First-principles data

1. TiSi2(010) [Cmcm]/hexagonal MoTe2(0001) junction: r²SCAN+rVV10 (remark: this method failed a lab check: work of separation) work per unit area to separate the interface into two free surfaces 1.01 J m-2
2. cubic MgAg(100)/orthorhombic Ta3I7(001) junction: r²SCAN+rVV10 (remark: this method failed a lab check: work of separation) work per unit area to separate the interface into two free surfaces 0.494 J m-2
3. monoclinic MnPS3(001)/orthorhombic GdAlO3(110) junction: r²SCAN+rVV10 work per unit area to separate the interface into two free surfaces 0.367 J m-2, shortest nearest-neighbour distance across the interface 2.91 Å, interfacial dipole energy -0.576 eV
4. WC-type ZrTe(10-11)/InSe(0001) [P6_3/mmc] junction, fit 2: r²SCAN+rVV10 (remark: this method failed a lab check: work of separation) work per unit area to separate the interface into two free surfaces 1.24 J m-2
5. I41/a SrWO4(101) on R-3c Al2O3(01-12): r²SCAN+rVV10 work per unit area to separate the interface into two free surfaces 0.939 J m-2, shortest nearest-neighbour distance across the interface 1.88 Å, interfacial dipole energy -1.99 eV
6. cubic VN(100)/cubic TiC(100) junction: r²SCAN+rVV10 work per unit area to separate the interface into two free surfaces 1.31 J m-2, shortest nearest-neighbour distance across the interface 1.90 Å, ΔΦ (VN relative to TiC) -0.854 eV
7. cubic FeNi3(111)/fcc Cu(111) junction: r²SCAN+rVV10 work per unit area to separate the interface into two free surfaces 4.20 J m-2, shortest nearest-neighbour distance across the interface 2.50 Å, ΔΦ (FeNi3 relative to Cu) 0.149 eV
8. cubic Li2AgSb(110)/cubic BaSnO3(110) junction, fit 2: r²SCAN+rVV10 work per unit area to separate the interface into two free surfaces 1.58 J m-2, shortest nearest-neighbour distance across the interface 1.75 Å, interfacial dipole energy -0.405 eV